Calculated properties

| formula | case | theory | remark | segregation energy from its most stable site in bulk Ru (negative if bound) (most stable site) [eV] |
|---|---|---|---|---|
| Ta dopant at a twin boundary on the (21-31) plane of hcp ruthenium | solute concentration per unit boundary area: 1.07 nm⁻² | RPBE | the same calculation in r2SCAN missed its lab check | -0.54 |